Calculated properties

hybrid DFT (HSE06) run on O vacancy with added 2 F near the interface of SiO2 on Si(001) (model 2), 0.2 Å into the amorphous SiO2 from interface 1 (remark: one site in one model; shallow levels aren't counted) finished: stable charge across the gap of Si = 0.00 e